Compound & Case & Functional & Remark & IR band intensity per simulation cell (electric field along the surface normal) [km/mol] \\
\hline
α-cristobalite SiO2(101) surface with 4.9 single silanol groups per nm² & band of the Mo-Cl stretch of Cl bonded to Mo (one mode per cell) at the reacting site before the step O-MoCl3(OH)* + H2O → O-MoCl2(OH)2* + HCl (earlier: MoCl5 binds at O-H and loses Cl as HCl, then H2O replaces the grafted group's Cl with OH, releasing HCl), supercell cross-section 1.6 nm² & PBEsol & not checked against measurements; less sure, as it couples to atoms that were held & 41 \\